Relaxed structures from a DFT study of a Si vacancy near the interface of SiO2 on Si(111)

They can include metastable forms and reference structures, such as a clean host or a free molecule. Learned potentials proposed many of the starting structures, and made any amorphous part.

A periodic cell (H6O85Si181, charge +1, net moment 1 μB), relaxed in r2SCAN:
272
Lattice="11.5491 0 0 0 13.3358 0 -0.2515 0.7446 30.4363" pbc="T T T"
Si 9.568 3.618 0.557
Si 7.644 0.199 0.655
Si 11.468 0.279 0.694
Si 0.059 6.892 0.743
Si 1.882 10.264 0.72
Si 5.632 10.333 0.68
Si 9.614 10.261 0.673
Si 3.809 0.384 0.782
Si 1.983 3.445 0.751
Si 5.708 3.594 0.833
Si 3.79 6.914 0.758
Si 7.643 6.844 0.855
Si 7.617 9.162 1.341
Si 7.68 2.458 1.407
Si 11.484 2.502 1.446
Si 1.879 12.511 1.431
Si 1.923 5.708 1.503
Si 9.639 5.796 1.492
Si 3.786 9.143 1.517
Si 11.518 9.134 1.49
Si 5.704 12.519 1.505
Si 9.573 12.471 1.487
Si 5.703 5.801 1.621
Si 3.851 2.493 1.757
Si 7.65 9.149 3.748
Si 7.687 2.463 3.802
Si 11.505 2.485 3.826
Si 11.509 9.131 3.844
Si 1.884 12.486 3.807
Si 9.58 12.479 3.845
Si 1.907 5.758 3.87
Si 9.627 5.787 3.851
Si 3.812 9.134 3.864
Si 5.724 12.489 3.859
Si 3.829 2.478 4.047
Si 5.753 5.795 3.961
Si 9.593 1.368 4.638
Si 1.883 8.006 4.615
Si 5.753 8.044 4.639
Si 9.566 8.031 4.597
Si -0.039 11.371 4.613
Si 3.796 11.367 4.63
Si 7.653 11.353 4.605
Si 1.86 1.35 4.659
Si 5.781 1.356 4.679
Si -0.029 4.677 4.679
Si 3.822 4.709 4.738
Si 7.72 4.664 4.678
Si 1.885 1.347 7.016
Si 5.769 1.352 7.021
Si 9.589 1.366 7.011
Si -0.02 4.679 7.037
Si 1.887 8.009 6.968
Si 5.757 8.031 6.994
Si 9.579 8.022 6.969
Si -0.04 11.344 6.977
Si 3.81 11.358 6.991
Si 7.659 11.351 6.968
Si 3.843 4.703 7.062
Si 7.761 4.651 7.073
Si 3.824 0.243 7.786
Si 7.677 0.226 7.79
Si -0.05 0.254 7.795
Si 1.903 3.575 7.795
Si 5.787 3.581 7.784
Si -0.04 6.921 7.774
Si 3.819 6.934 7.784
Si 7.671 6.902 7.792
Si 1.877 10.236 7.755
Si 9.58 10.248 7.769
Si 5.74 10.251 7.782
Si 9.701 3.521 7.98
Si 3.818 0.255 10.146
Si 1.956 3.608 10.117
Si 5.794 3.599 10.114
Si -0.041 6.917 10.13
Si 3.807 6.941 10.124
Si 7.663 6.888 10.148
Si 1.836 10.223 10.101
Si 9.575 10.235 10.128
Si 5.734 10.252 10.137
Si -0.082 13.398 10.121
Si 7.636 13.581 10.137
Si 9.773 3.461 10.448
Si 3.864 2.501 10.892
Si 7.699 2.457 10.944
Si 1.892 5.815 10.92
Si 5.715 5.804 10.931
Si 9.611 5.789 10.94
Si 7.658 9.131 10.942
Si 3.791 9.166 10.9
Si 1.89 12.453 10.909
Si -0.074 9.129 10.967
Si 5.731 12.464 10.956
Si 9.51 12.462 10.997
Si 11.223 2.56 12.81
Si 3.746 2.542 13.223
Si 3.737 9.162 13.233
Si 1.798 12.467 13.237
Si 7.567 2.457 13.268
Si 1.849 5.813 13.271
Si 5.663 5.805 13.286
Si 9.543 5.872 13.265
Si 11.433 9.132 13.341
Si 7.618 9.173 13.3
Si 5.68 12.485 13.319
Si 9.472 12.482 13.359
Si 1.7 1.455 13.62
Si -0.106 4.68 13.938
Si 5.631 1.396 14.047
Si 7.633 4.701 13.954
Si 5.671 8.053 13.971
Si 3.735 11.37 14.042
Si 9.519 1.411 14.053
Si 1.846 8.032 14.067
Si 11.407 11.374 14.075
Si 3.739 4.729 14.179
Si 9.487 8.041 14.176
Si 7.558 11.356 14.22
Si 1.785 1.403 15.94
Si -0.067 4.684 16.306
Si 7.653 4.667 16.265
Si 5.66 8.055 16.287
Si 5.648 1.413 16.38
Si 1.852 8.033 16.419
Si 3.694 11.358 16.384
Si 11.346 11.363 16.428
Si 9.563 1.417 16.459
Si 3.734 4.735 16.619
Si 9.45 7.95 16.565
Si 7.519 11.329 16.642
Si 3.661 13.637 16.901
Si 0.026 13.633 17.022
Si 1.773 3.451 17.097
Si -0.067 6.896 17.143
Si 1.732 10.273 17.111
Si 5.757 3.644 17.163
Si 9.579 3.673 17.226
Si 7.414 6.798 17.186
Si 7.564 13.65 17.159
Si 3.822 7.049 17.324
Si 5.515 10.17 17.303
Si 9.474 10.171 17.34
H 3.464 13.762 18.362
O 0.563 0.458 18.58
O 1.523 2.977 18.67
O 6.88 6.467 18.734
O 1.634 10.305 18.742
O 7.44 0.564 18.783
O 6.094 3.874 18.768
O 9.725 3.889 18.862
O 4.115 7.429 18.925
O 5.197 9.851 18.909
O 9.574 9.976 18.985
Si 1.199 1.626 19.512
Si 0.14 6.784 19.483
Si 6.531 5.161 19.666
H 1.171 5.798 19.88
Si 4.509 8.715 19.879
O 10.215 6.263 20.012
O 0.576 8.254 20.069
O 7.94 11.677 20.056
Si 8.029 13.285 20.145
Si 9.503 4.803 20.201
Si 1.581 9.534 20.157
O 2.536 1.099 20.25
O 9.557 13.752 20.326
Si 8.88 10.402 20.388
O 7.909 4.869 20.454
O 3.105 9.165 20.543
O 0.117 1.903 20.672
O 5.287 5.364 20.689
O 7.967 9.241 21.033
O 5.515 8.485 21.148
O 1.057 10.6 21.236
Si 10.648 0.886 21.416
O 7.212 13.815 21.396
O 4.773 1.396 21.523
O 10.139 4.159 21.517
O 9.994 10.774 21.477
Si 3.174 1.473 21.682
O -0.12 12.908 21.933
Si 6.705 9.16 22.049
Si -0.143 11.296 22.042
O 2.726 2.974 22.111
Si 5.18 5.516 22.3
Si 6.037 0.892 22.382
O 10.011 1.772 22.619
O 1.395 6.891 22.6
O 6.314 10.634 22.595
O 6.641 6.089 22.673
O 3.942 6.465 22.768
O 2.658 13.786 22.837
Si 10.432 3.332 22.862
H 0.61 7.288 22.985
O 5.098 4.118 23.11
O 0.428 3.395 23.228
O 5.589 12.994 23.295
O 6.609 2.029 23.359
O 7.109 8.405 23.444
Si 1.995 3.396 23.504
Si 2.55 6.371 23.616
O -0.006 10.853 23.576
Si 6.052 11.577 23.879
O 2.418 4.83 24.047
Si 7.037 6.89 24.006
O 9.699 4 24.122
Si 5.997 3.277 24.154
Si 2.287 0.719 24.402
O 2.378 2.312 24.643
O 8.439 6.327 24.62
O 0.764 13.621 24.674
O 7.229 4.066 24.809
O 4.834 11.057 24.797
O 7.35 11.755 24.849
O 2.309 10.884 24.942
H 9.874 13.089 24.878
O 2.392 7.159 25.033
Si 0.727 10.592 24.982
Si 8.655 4.762 25.061
O 5.814 6.617 25.057
O 0.593 9.031 25.326
O 5.053 2.827 25.384
O 3.32 13.254 25.353
Si 3.558 11.668 25.579
Si 11.125 13.076 25.633
Si 1.486 7.942 26.117
O 0.035 11.57 26.069
Si 7.554 11.972 26.445
O 9.107 4.661 26.613
Si 5.754 6.268 26.643
O 7.534 13.538 26.842
Si 5.116 3.248 26.943
O 8.954 11.288 26.899
O 10.956 13.991 26.945
O 5.823 4.705 27.042
O 0.358 7.125 26.973
O 7.059 7.037 27.167
O 2.482 8.586 27.226
O 3.775 11.439 27.172
O 4.383 6.799 27.279
O 6.381 11.242 27.254
O 3.655 3.32 27.604
O 5.94 2.129 27.756
O 8.511 2.414 27.803
O 10.958 3.171 27.815
O 10.65 9.37 27.813
O 1.584 1.768 27.927
Si 9.439 3.718 27.889
Si 7.331 1.348 27.963
Si -0.018 1.671 28.043
Si 3.781 8.073 28.045
Si 5.032 10.833 28
O 9.487 7.047 28.119
Si 10.927 7.782 28.09
O 4.906 9.226 28.062
Si 9.329 10.274 28.099
Si 7.988 7.625 28.311
O 8.09 9.239 28.289
Si 2.71 2.628 28.7
O 9.234 4.436 29.337
O 7.362 0.725 29.455
O 11.101 1.087 29.49
O 0.042 7.606 29.549
O 9.499 11.121 29.466
O 5.093 11.372 29.517
O 3.538 1.569 29.621
O 2.007 3.802 29.595
O 3.42 7.649 29.554
O 7.291 7.203 29.693
H 1.645 10.959 29.665
H 5.296 4.372 29.788

A periodic cell (H6O85Si181, charge +2), relaxed in r2SCAN:
272
Lattice="11.5491 0 0 0 13.3358 0 -0.2515 0.7446 30.4363" pbc="T T T"
Si 7.613 0.196 0.642
Si 9.538 3.616 0.551
Si 11.438 0.277 0.679
Si 1.955 3.443 0.731
Si 0.029 6.889 0.726
Si 3.75 6.916 0.74
Si 1.851 10.266 0.695
Si 5.606 10.335 0.666
Si 9.588 10.259 0.658
Si 3.781 0.383 0.762
Si 5.675 3.592 0.813
Si 7.614 6.843 0.839
Si 7.588 9.162 1.321
Si 7.646 2.456 1.391
Si 11.457 2.501 1.432
Si 1.85 12.511 1.41
Si 1.887 5.704 1.493
Si 9.608 5.797 1.479
Si 3.754 9.146 1.493
Si 11.492 9.129 1.466
Si 5.673 12.519 1.492
Si 9.543 12.47 1.474
Si 5.665 5.802 1.589
Si 3.821 2.492 1.739
Si 7.617 9.152 3.724
Si 7.643 2.462 3.784
Si 11.474 2.485 3.812
Si 9.585 5.798 3.837
Si 3.775 9.142 3.839
Si 11.478 9.133 3.816
Si 1.85 12.487 3.786
Si 5.689 12.49 3.843
Si 9.549 12.472 3.83
Si 1.87 5.766 3.859
Si 5.69 5.811 3.924
Si 3.792 2.479 4.028
Si 1.828 1.349 4.642
Si 9.556 1.373 4.61
Si 7.659 4.678 4.612
Si 1.85 8.012 4.596
Si 9.534 8.04 4.575
Si 5.713 8.055 4.612
Si 3.76 11.372 4.614
Si 7.618 11.354 4.584
Si 11.481 11.363 4.59
Si 5.74 1.357 4.663
Si 3.778 4.708 4.721
Si 11.472 4.677 4.658
Si 1.864 8.025 6.948
Si 9.547 8.04 6.946
Si 7.632 11.345 6.945
Si 11.478 11.353 6.946
Si 1.839 1.346 6.997
Si 9.558 1.346 6.999
Si 5.725 1.351 7.005
Si -0.047 4.701 7.034
Si 3.785 4.714 7.042
Si 7.644 4.701 7.003
Si 5.709 8.051 6.966
Si 3.77 11.366 6.976
Si 11.481 6.943 7.743
Si 1.842 10.242 7.744
Si 3.781 0.249 7.774
Si 7.635 0.221 7.755
Si 11.47 0.222 7.772
Si 1.866 3.57 7.778
Si 5.719 3.583 7.755
Si 9.568 3.574 7.76
Si 3.785 6.941 7.771
Si 7.627 6.936 7.754
Si 5.704 10.264 7.76
Si 9.556 10.255 7.754
Si 3.781 0.254 10.138
Si 1.829 3.593 10.116
Si 5.738 3.634 10.089
Si -0.04 6.916 10.095
Si 3.774 6.944 10.114
Si 7.601 6.915 10.111
Si 1.824 10.246 10.095
Si 5.711 10.25 10.112
Si 9.56 10.248 10.119
Si 7.66 13.554 10.099
Si 11.426 13.573 10.123
Si 7.59 2.419 10.909
Si -0.084 2.454 10.876
Si 3.809 2.494 10.902
Si 1.876 5.809 10.925
Si 5.681 5.823 10.934
Si 9.561 5.932 10.914
Si 3.767 9.168 10.892
Si 7.65 9.156 10.933
Si 1.841 12.468 10.893
Si 5.716 12.473 10.946
Si -0.088 9.141 10.96
Si 9.534 12.454 10.981
Si 7.706 2.485 13.24
Si 11.423 2.512 13.214
Si 3.815 2.555 13.239
Si 9.582 5.811 13.237
Si 3.762 9.163 13.229
Si 1.823 12.445 13.231
Si 1.882 5.82 13.284
Si 5.679 5.805 13.29
Si -0.095 9.124 13.331
Si 7.636 9.162 13.29
Si 5.716 12.48 13.304
Si 9.502 12.474 13.351
Si 1.873 1.378 13.81
Si 5.72 1.402 14.001
Si -0.046 4.713 14.044
Si 7.655 4.71 13.957
Si 5.691 8.052 13.974
Si 3.766 11.367 14.041
Si 9.578 1.371 14.144
Si 1.872 8.038 14.073
Si 9.512 8.023 14.142
Si 11.431 11.367 14.087
Si 3.768 4.732 14.209
Si 7.592 11.35 14.219
Si 1.904 1.368 16.1
Si 7.698 4.666 16.267
Si 5.689 8.051 16.29
Si 5.73 1.429 16.35
Si -0.02 4.725 16.392
Si 1.882 8.043 16.426
Si 3.737 11.361 16.389
Si 11.374 11.361 16.441
Si 9.604 1.413 16.536
Si 9.479 7.937 16.54
Si 7.546 11.332 16.643
Si 3.771 4.738 16.654
Si 3.79 13.615 16.994
Si 1.769 10.283 17.119
Si 0.07 13.622 17.073
Si 1.811 3.458 17.164
Si 5.805 3.65 17.172
Si 7.445 6.795 17.182
Si -0.036 6.937 17.196
Si 7.606 13.649 17.192
Si 9.62 3.687 17.262
Si 3.851 7.058 17.335
Si 5.549 10.164 17.306
Si 9.494 10.16 17.326
H 3.739 13.712 18.472
O 0.569 13.784 18.639
O 1.523 2.989 18.729
O 6.913 6.464 18.726
O 1.661 10.318 18.745
O 7.405 0.549 18.807
O 6.158 3.87 18.772
O 9.739 3.921 18.892
O 4.132 7.445 18.931
O 5.224 9.857 18.908
O 9.568 9.916 18.962
Si 0.16 6.839 19.535
Si 1.202 1.629 19.563
Si 6.564 5.168 19.677
H 1.199 5.852 19.907
Si 4.53 8.73 19.887
O 10.236 6.299 20.041
O 7.983 11.662 20.018
O 0.588 8.308 20.122
Si 9.529 4.837 20.235
Si 1.609 9.579 20.179
Si 8.026 13.268 20.159
O 2.545 1.092 20.27
O 9.539 13.785 20.333
Si 8.903 10.379 20.372
O 7.934 4.9 20.484
O 3.132 9.192 20.55
O 0.114 1.911 20.71
O 5.302 5.368 20.675
O 7.984 9.243 21.049
O 5.534 8.489 21.148
O 1.106 10.674 21.238
Si 10.623 0.906 21.44
O 10.04 10.758 21.428
O 7.201 13.741 21.425
O 4.78 1.386 21.533
O 10.179 4.191 21.539
Si 3.183 1.463 21.705
Si -0.131 11.312 22.041
O -0.159 12.925 21.963
O 2.729 2.962 22.133
Si 6.714 9.171 22.058
Si 5.179 5.518 22.289
Si 6.035 0.873 22.401
O 9.98 1.802 22.631
O 1.369 6.844 22.599
O 6.312 10.649 22.583
O 6.628 6.112 22.67
O 3.924 6.45 22.747
Si 10.439 3.35 22.885
O 2.66 13.771 22.851
H 0.589 7.244 22.99
O 5.111 4.113 23.086
O 0.432 3.371 23.264
O 5.566 12.996 23.331
O 6.623 2.024 23.351
Si 2.002 3.38 23.53
O 7.099 8.422 23.459
Si 2.541 6.351 23.612
O -0.016 10.84 23.566
Si 6.038 11.569 23.884
Si 7.018 6.902 24.011
Si 6.003 3.274 24.139
O 9.707 4.036 24.134
O 2.431 4.815 24.067
Si 2.285 0.704 24.416
O 8.419 6.343 24.63
O 2.386 2.294 24.665
O 0.759 13.613 24.678
O 7.228 4.07 24.796
O 4.821 11.03 24.792
O 7.338 11.74 24.849
O 2.294 10.866 24.934
H 9.866 13.08 24.863
O 2.382 7.158 25.017
Si 0.711 10.581 24.975
Si 8.644 4.779 25.064
O 5.788 6.619 25.051
O 0.569 9.02 25.318
O 5.051 2.825 25.364
O 3.313 13.231 25.365
Si 3.545 11.642 25.575
Si 11.111 13.067 25.625
Si 1.472 7.935 26.102
O 0.019 11.56 26.061
Si 7.539 11.959 26.443
O 9.081 4.667 26.62
Si 5.731 6.264 26.636
O 7.513 13.526 26.839
Si 5.098 3.243 26.924
O 8.942 11.28 26.893
O 10.932 13.982 26.937
O 5.805 4.701 27.031
O 0.348 7.115 26.964
O 7.036 7.037 27.158
O 2.468 8.587 27.208
O 3.758 11.408 27.167
O 4.362 6.79 27.281
O 6.368 11.222 27.252
O 3.634 3.315 27.581
O 5.917 2.123 27.743
O 8.486 2.409 27.798
O 10.934 3.167 27.809
O 10.638 9.362 27.812
O 1.558 1.764 27.918
Si 9.414 3.714 27.884
Si 7.306 1.342 27.951
Si -0.043 1.666 28.03
Si 3.756 8.067 28.037
Si 5.018 10.818 27.996
O 9.47 7.039 28.102
Si 10.911 7.771 28.074
O 4.888 9.212 28.088
Si 9.317 10.267 28.092
Si 7.972 7.619 28.299
O 8.078 9.232 28.293
Si 2.688 2.628 28.678
O 9.209 4.429 29.335
O 7.333 0.722 29.447
O 11.073 1.085 29.48
O 0.021 7.585 29.537
O 3.366 7.639 29.541
O 9.483 11.122 29.456
O 5.075 11.38 29.507
O 3.517 1.574 29.607
O 1.986 3.804 29.578
H 1.613 10.964 29.639
O 7.278 7.189 29.682
H 5.266 4.363 29.768

A periodic cell (H6O85Si181, charge -1, net moment 1 μB), relaxed in r2SCAN:
272
Lattice="11.5491 0 0 0 13.3358 0 -0.2515 0.7446 30.4363" pbc="T T T"
Si 9.578 3.608 0.568
Si 7.653 0.191 0.667
Si 11.475 0.272 0.706
Si 0.066 6.88 0.748
Si 1.893 10.252 0.729
Si 5.642 10.321 0.697
Si 9.621 10.252 0.686
Si 3.817 0.373 0.788
Si 1.992 3.436 0.762
Si 5.721 3.584 0.84
Si 3.802 6.906 0.773
Si 7.654 6.835 0.87
Si 7.692 2.449 1.424
Si 7.626 9.152 1.363
Si 1.887 12.5 1.44
Si 11.493 2.494 1.461
Si 1.932 5.699 1.514
Si 9.648 5.784 1.507
Si 3.795 9.132 1.536
Si 11.526 9.118 1.494
Si 5.713 12.509 1.515
Si 9.581 12.463 1.503
Si 5.716 5.79 1.636
Si 3.861 2.483 1.764
Si -0.031 2.472 3.843
Si 7.705 2.451 3.822
Si -0.03 9.117 3.849
Si 7.662 9.137 3.771
Si 1.893 12.473 3.817
Si 1.919 5.741 3.885
Si 9.643 5.771 3.871
Si 3.822 9.12 3.883
Si 5.737 12.478 3.872
Si 9.595 12.47 3.864
Si 5.769 5.777 3.978
Si 3.844 2.465 4.054
Si 1.89 7.988 4.628
Si 9.579 8.015 4.614
Si -0.027 11.348 4.622
Si 7.665 11.344 4.623
Si 3.807 11.355 4.642
Si 1.876 1.338 4.671
Si 5.794 1.345 4.694
Si 9.608 1.359 4.665
Si 7.739 4.649 4.709
Si -0.015 4.66 4.706
Si 5.763 8.028 4.658
Si 3.837 4.694 4.754
Si 1.887 1.345 7.024
Si 5.784 1.338 7.037
Si 9.627 1.353 7.042
Si 1.896 7.989 6.983
Si 5.768 8.014 7.014
Si 9.595 8.011 6.99
Si -0.024 11.348 6.981
Si 3.818 11.348 7.003
Si 7.677 11.345 6.989
Si 0.012 4.646 7.068
Si 7.798 4.624 7.113
Si 3.851 4.677 7.076
Si -0.024 0.217 7.819
Si 3.827 0.237 7.792
Si 7.697 0.224 7.804
Si 5.805 3.571 7.794
Si -0.031 6.892 7.788
Si 3.828 6.909 7.793
Si 7.686 6.884 7.805
Si 1.882 10.215 7.753
Si 5.751 10.241 7.788
Si 9.6 10.238 7.78
Si 1.937 3.555 7.856
Si 9.739 3.495 8.049
Si 5.786 3.57 10.127
Si -0.024 6.893 10.149
Si 3.784 6.891 10.137
Si 1.856 10.227 10.103
Si 5.735 10.241 10.145
Si 9.591 10.266 10.146
Si -0.025 0.343 10.159
Si 3.814 0.254 10.157
Si 1.724 3.414 10.18
Si 7.671 6.882 10.165
Si 7.672 13.57 10.155
Si 9.838 3.425 10.563
Si 3.804 2.526 10.84
Si 1.852 12.456 10.846
Si 7.704 2.455 10.941
Si 1.877 5.695 10.879
Si 5.713 5.787 10.914
Si 9.613 5.773 10.947
Si -0.064 9.117 10.945
Si 3.784 9.128 10.875
Si 7.673 9.136 10.928
Si 5.738 12.466 10.937
Si 9.601 12.505 10.948
Si 11.146 2.633 12.795
Si 3.707 2.546 13.181
Si 1.827 5.811 13.236
Si 3.723 9.174 13.212
Si 1.778 12.497 13.182
Si 7.541 2.46 13.266
Si 5.647 5.808 13.273
Si 9.531 5.898 13.274
Si 11.426 9.148 13.322
Si 7.605 9.191 13.288
Si 5.668 12.499 13.301
Si 9.472 12.514 13.318
Si 1.633 1.49 13.565
Si 7.619 4.711 13.942
Si 5.592 1.413 14.023
Si 11.421 4.702 13.961
Si 1.834 8.03 14.034
Si 5.656 8.062 13.95
Si 3.71 11.391 14.003
Si 11.398 11.395 14.043
Si 9.497 1.432 14.063
Si 3.713 4.73 14.15
Si 9.471 8.065 14.162
Si 7.557 11.381 14.186
Si 1.747 1.425 15.894
Si -0.083 4.709 16.32
Si 7.638 4.68 16.256
Si 5.643 8.067 16.269
Si 5.622 1.426 16.361
Si 1.839 8.044 16.392
Si 3.676 11.374 16.35
Si 11.335 11.379 16.4
Si 9.534 1.428 16.466
Si 3.719 4.745 16.594
Si 9.431 7.975 16.552
Si 7.505 11.348 16.614
Si 3.623 13.656 16.863
Si 0.004 13.647 17.004
Si 1.757 3.461 17.079
Si 5.738 3.655 17.148
Si -0.086 6.924 17.14
Si 1.718 10.284 17.082
Si 9.563 3.685 17.222
Si 7.398 6.813 17.172
Si 7.535 13.663 17.152
Si 3.805 7.059 17.302
Si 5.499 10.187 17.276
Si 9.46 10.194 17.32
H 3.416 13.774 18.324
O 0.548 0.458 18.57
O 1.532 2.974 18.663
O 6.866 6.484 18.73
O 1.625 10.306 18.721
O 7.394 0.552 18.788
O 6.074 3.886 18.763
O 9.707 3.901 18.868
O 4.099 7.441 18.914
O 5.188 9.867 18.893
O 9.564 10.002 18.976
Si 1.192 1.624 19.49
Si 0.12 6.814 19.469
Si 6.517 5.174 19.648
H 1.147 5.824 19.875
Si 4.499 8.73 19.854
O 10.199 6.285 20.017
O 0.561 8.274 20.088
Si 1.575 9.549 20.137
O 7.927 11.681 20.088
Si 8.01 13.29 20.137
Si 9.486 4.824 20.192
O 2.518 1.089 20.253
O 9.539 13.762 20.311
Si 8.877 10.407 20.381
O 7.891 4.887 20.453
O 3.099 9.181 20.534
O 0.112 1.907 20.659
O 5.278 5.373 20.688
O 7.967 9.244 21.035
O 5.504 8.5 21.134
O 1.062 10.628 21.217
Si 10.635 0.896 21.394
O 7.211 13.825 21.403
O 4.761 1.393 21.527
O 10.12 4.181 21.516
O 9.996 10.764 21.477
Si 3.161 1.469 21.676
O -0.143 12.917 21.929
Si 6.695 9.163 22.036
Si -0.144 11.304 22.027
O 2.719 2.971 22.109
Si 5.176 5.519 22.294
Si 6.031 0.896 22.381
O 9.998 1.782 22.602
O 1.398 6.905 22.602
O 6.309 10.635 22.599
O 6.637 6.084 22.678
Si 10.419 3.341 22.847
O 3.942 6.469 22.776
O 2.652 13.786 22.841
H 0.616 7.316 22.977
O 5.088 4.123 23.111
O 0.416 3.398 23.219
O 5.592 12.999 23.301
O 6.599 2.035 23.359
O 7.095 8.404 23.436
Si 1.982 3.398 23.495
Si 2.548 6.375 23.616
O 0.01 10.859 23.563
Si 6.054 11.58 23.881
O 2.404 4.832 24.038
Si 7.029 6.891 24.005
O 9.691 4 24.119
Si 5.988 3.283 24.155
Si 2.282 0.724 24.403
O 2.365 2.318 24.639
O 8.433 6.329 24.622
O 0.762 13.621 24.68
O 7.223 4.069 24.809
O 4.835 11.066 24.802
O 2.314 10.892 24.949
O 7.353 11.754 24.852
H 9.873 13.092 24.882
O 2.393 7.155 25.038
Si 0.732 10.595 24.972
Si 8.651 4.763 25.062
O 5.811 6.621 25.063
O 0.602 9.034 25.317
O 5.045 2.829 25.384
O 3.318 13.263 25.357
Si 3.561 11.677 25.587
Si 11.123 13.075 25.638
Si 1.485 7.943 26.119
O 0.032 11.565 26.061
Si 7.558 11.971 26.45
O 9.108 4.659 26.612
Si 5.75 6.265 26.649
O 7.539 13.538 26.843
Si 5.112 3.242 26.947
O 8.957 11.286 26.902
O 5.817 4.701 27.04
O 0.351 7.127 26.964
O 10.958 13.982 26.952
O 7.056 7.026 27.175
O 2.479 8.582 27.23
O 3.78 11.448 27.178
O 4.377 6.794 27.28
O 6.38 11.246 27.254
O 3.651 3.309 27.605
O 5.941 2.12 27.749
O 8.507 2.416 27.792
O 10.957 3.163 27.804
O 10.65 9.367 27.815
O 1.584 1.764 27.925
Si 9.44 3.717 27.893
Si 7.334 1.346 27.97
O 4.907 9.223 28.035
Si 5.035 10.831 28.007
Si -0.016 1.666 28.052
O 9.486 7.044 28.11
Si 10.926 7.777 28.095
Si 3.781 8.072 28.051
Si 9.328 10.27 28.106
Si 7.988 7.62 28.317
O 8.087 9.233 28.272
Si 2.711 2.617 28.71
O 9.24 4.43 29.338
O 7.369 0.726 29.457
O 11.102 1.085 29.495
O 0.046 7.589 29.545
O 9.492 11.113 29.47
O 5.1 11.351 29.524
O 3.542 1.554 29.619
O 2.008 3.793 29.597
O 3.434 7.656 29.56
O 7.298 7.205 29.699
H 1.665 10.942 29.672
H 5.317 4.362 29.793
